Computed values

GGA-PBEsol predicts that CsPdRbSe₂ (space group No. 12) (C2/m ordering, 43% unlike pairs) has an energy relative to the C2/m order with 71% unlike pairs of -2.315 meV/atom.